bcc-Mo asymmetric 52.2° Σ75 (3 -4 0)/(2 -11 10) grain boundary with F impurities, lowest configuration found in the search, areal density 2.69 solute atoms/nm²
functional: r2SCAN meta-GGA
remark: not checked against measurements; the solute changed the boundary's structure; a lower structure may exist
ΔE_seg averaged per solute atom, reference most stable site in bulk Mo (negative = bound): -3.48 eV